DFT results

Q: What does r²SCAN+rVV10 give for a short-circuited capacitor of tetragonal P4mm PbZr0.5Ti0.5O3(001) with TiN(001) electrodes (17 cation planes thick, ending in (Zr,Ti)O2, ordered alloy, rock-salt TiN strained to fit the film, abrupt single-domain model, at the interface that the polarization points toward) (remark: not checked against measurements; the electrode is strained by up to 5.5%)?
A: The areal density of contacts from the film's Zr to the electrode's Ti is 12.6 per nm², the shortest length of contacts from the film's Zr to the electrode's Ti is 2.92 Å and the mean length of contacts from the film's Zr to the electrode's Ti is 2.92 Å.